DFT-HSE06 run on orthorhombic O3 Sr1 Zn2 in Immm finished: theoretical minimum direct band gap = 3.62 eV, theoretical Eg (with SOC) = 2.98 eV, mass density = 5.96 g/cm3, energy relative to competing phases = 45 meV/atom
DFT-r2SCAN run on trigonal Al1 Ge1 Te3 in P3̄1m finished: theoretical Kane parameter Ep for the transition across the lowest direct bandgap = 0.01 eV
DFT-HSE06 run on tetragonal Mo2 O6 Ta1 in P4₂/mnm finished: theoretical bandgap = 0.9 eV
DFT-r2SCAN run on monoclinic Ge1 Mg2 Ni1 in P2₁/m finished: shear modulus of elasticity = 38 GPa, Young's modulus = 98 GPa